1. Co3RuSi8 (Cmmm): LDA average volume per atom 13 A^3/atom
2. carbon dioxide (P6222): PBE+D3 theoretical band-gap energy 6.2 eV
3. CdMnSb2S2 (Pm): LDA DOS within ~0.2 eV of E_F 0.485 states/eV per atom, near-E_F spin polarization -48.86 %, maximum atom-resolved spin moment 1.974 Bohr magnetons
4. Al2BiLaO6 (R32): GGA-PBE theoretical minimum vertical band gap 2.781 eV